crystal	symmetry	method	result
Sc₂O	P6₃mc	MACE-MPA-0 (machine-learned potential)	volume per atom 15.7 Å3/atom
InGa3Al2Sb6	C222	DFT-PBEsol	lowest zone-center optical phonon frequency (negative if imaginary) 45.82 1/cm; lattice thermal conductivity at room temperature, averaged over x, y and z 14.97 W m⁻¹ K⁻¹; average κ_L at room temperature (isotopically pure) 15.10 W m⁻¹ K⁻¹